First-principles data

amorphous SiO2 with 4.1 OH per nm², reaction O-H* + SiMe3Cl → O-SiMe3* + HCl (SiMe3Cl = chlorotrimethylsilane), 1.45 nm² cell, gas at 10 Pa by transition-state theory on optB88-vdW//r2SCAN+rVV10 (remark: r2SCAN+rVV10 missed its lab check on sticking probabilities; one patch of a glass that a learned potential made; the slab has a lower form) → Arrhenius activation energy at 250 °C, relative to the adsorbed state 1.50 eV, lg(k/s⁻¹) for the reaction starting from the adsorbed state, 250 °C -3.2, decadic logarithm of the reverse reaction rate constant, k in s⁻¹, at 250 °C -1.0, decadic logarithm of the reaction probability per incident molecule at 250 °C -10.2